Calculated properties

Compound  Symmetry  System  Method  Remark  Result
Si(100)-(2×1), with one H on each dimer atom  -  etch step (*Si)2(*SiH)SiH + H2O2(g) → (*Si)2SiH(OH) + *SiH(OH) (H2O2 breaking the Si-Si dimer bond), 1.18 nm² cell  r²SCAN+rVV10  -  change in zero-point energy on adsorption, before reaction 0.03 eV
uncharged aqueous species [MoO(NH<sub>3</sub>)(OH)<sub>3</sub>(H<sub>2</sub>O)]  -  distorted octahedral, doublet  ωB97M-V/SMD//B3LYP-D4 with no outer waters  -  Mo–N(ammine) Wiberg bond order 0.35; Wiberg index of the molybdenum–oxo bond 1.82; Mo–OH Wiberg bond index (min) 0.65; largest Wiberg index between molybdenum and any coordinated OH⁻ 0.71; molybdenum–water Wiberg bond order (WBO) 0.14
Ta on Mo's site beside O on S's site in free-standing monolayer 2H-MoS2  -  -  dielectric-dependent range-separated hybrid r²SCAN  such values missed their lab check  transition level ε(+/0) measured from the VBM 0.12 eV; transition level ε(+/0) measured down from the CBM 2.64 eV; charge-state transition energy E(+1/0) on the absolute vacuum scale -6.54 eV; transition level ε(0/−) measured from the VBM 1.08 eV; transition level ε(0/−) measured down from the CBM 1.67 eV; charge-state transition energy E(0/-1) on the absolute vacuum scale -5.58 eV
reaction PtBr<sub>4</sub>(g) + e⁻ → PtBr<sub>3</sub>⁺(g) + Br⁻(g) + e⁻  -  -  r²SCAN-D4//ωB97X-D3(BJ)  not checked against measurements; a ground state's spin is unsure  E<sub>th</sub> (thermochemical, 0 K) 8.11 eV
Ge-Si bond breaking by F⁻(aq) in SiGe modeled as a Ge(SiH<sub>3</sub>)(OH)<sub>2</sub>-SiH<sub>3</sub> cluster  -  2 further explicit waters, etchant at 1 mol/L, associative path  PBE0-D3(BJ)/SMD//B3LYP-D4  this method missed its lab check  G<sub>rel</sub> of the reactant complex (RC) at 25 °C, with the infinitely separated reactants set to zero 4.6 kJ/mol; free energy of the Ge–F bond-forming transition state TS1 relative to the isolated reactants at 25 °C 34.8 kJ/mol; relative free energy ΔG of the adduct IM1 at 25 °C (separated reactants taken as zero) 30.6 kJ/mol; Gibbs free energy change ΔG on going from the separated reactants to the second TS (Ge–Si scission) at 25 °C 108.5 kJ/mol; Gibbs free energy change at 25 °C from the separated reactants to the second intermediate, with the bond broken and a new group bonded to the central atom 102.3 kJ/mol; Gibbs free energy of TS3 (H transfer) relative to the separated reactants at 25 °C 103.9 kJ/mol
amorphous In-Ga-Zn oxide (In:Ga:Zn = 2:1:2)  -  O atom (bonded to 1 In, 1 Ga and 2 Zn; to 1 Ga and 2 Zn without the defect; 2.54 Å from the defect) at interstitial H (charge -1; as H on metal; nearest metals Zn at 1.6 Å, Zn at 1.7 Å, Ga at 2.8 Å, Zn at 3.3 Å and Ga at 3.3 Å)  DFT-r2SCAN  such values missed their lab check; a learned potential made the glass; usually not the lowest form at this charge  ¹⁷O quadrupolar coupling constant C_Q -3.13 MHz; asymmetry η<sub>Q</sub> of the quadrupole coupling tensor 0.82
fully strained (unrelaxed in-plane) epitaxial Pt layer on Ta(100)  -  -  DFT-PBEsol  the same calculation in r2SCAN+rVV10 missed its lab check on wetting; the program warned about an electronic state  per-atom atomization energy of the first adsorbed monolayer, to free atoms and the bare substrate 8.11 eV
cyclo-CH<sub>2</sub>CH<sub>2</sub>CH<sub>2</sub>CH<sub>2</sub>CH<sub>2</sub>_ads at the N/Ti-terminated TiN(100) surface  -  -  detailed balance with unit sticking on rev-vdW-DF2  this method missed its lab check on binding energies  log10 k<sub>des</sub> (s⁻¹) at 200 °C 11.5; log10 k<sub>des</sub> (s⁻¹) at 300 °C 12.2; log10 k<sub>des</sub> (s⁻¹) at 400 °C 12.6
hexagonal tantalum(III) nitride (TaN)  P-6m2, hexagonal  point defect Al<sub>N</sub>, rich limits set by the pure elements or spontaneous vacancies, ignoring other compounds  PBEsol on r²SCAN geometries  not checked against measurements; may not be converged with the cell's size  heat of solution of bulk aluminum at the Ta-rich limit 7.04 eV; heat of solution of bulk aluminum at the N-rich limit 9.71 eV
monoclinic hafnium(IV) oxide  -  F<sub>O</sub>-V<sub>O</sub> complex, in its lowest form at each charge  DFT-HSE06  the supercell may bias an open shell's anisotropy; its two charges lie on unlike sites or axes; not checked against measurements  Fermi level above E<sub>V</sub> at which the stable charge state changes between +1 and 0, for a hydrostatic volume change of -1.5% 5.032 eV; Fermi level above E<sub>V</sub> at which the stable charge state changes between +1 and 0, for a hydrostatic volume change of +1.5% 5.010 eV; Fermi level above E<sub>V</sub> at which the stable charge state changes between +1 and 0, with -2% biaxial strain in the (001) plane 5.125 eV; Fermi level above E<sub>V</sub> at which the stable charge state changes between +1 and 0, with +2% biaxial strain in the (001) plane 4.943 eV; (+1/0) charge transition level above the VBM at -1% strain under uniaxial stress along [100] 5.043 eV; (+1/0) charge transition level above the VBM at +1% strain under uniaxial stress along [100] 4.977 eV
O-substituted wurtzite AlN (anion-site fraction 6.25%) with compensating cation vacancies (cation-site fraction 2.08%)  -  stress-free, Al47N45O3 cell, single domain  DFT-r2SCAN  not checked against measurements  piezoelectric stress coefficient e<sub>33</sub> 1.43 C/m2; piezoelectric stress coefficient e<sub>31</sub> -0.62 C/m2; piezoelectric stress coefficient e<sub>15</sub> -0.31 C/m2; piezoelectric stress constant e<sub>31</sub>,f of a clamped thin film -1.03 C/m2
bare (001) face of TiSi<sub>2</sub> in the C54 structure (Strukturbericht notation)  -  inhibitor layer of bis(dimethylamino)dimethylsilane (bound by SiMe2(NMe2)2 → SiC4H12N* + C2H6N*), 1.57 nm² cell, 0.6 molecules per nm²  r²SCAN+rVV10  the slab has a lower form  mean length of the Si-Si bonds to the surface 2.36 Å; mean d_N-Ti at the adsorbate-surface interface 2.28 angstrom; average Bader charge on each molecule's largest adsorbed fragment -0.20 e; Δμ<sub>z</sub> of the cell relative to the uninhibited surface, with z along the outward normal and positive meaning positive end outward 0.49 e Å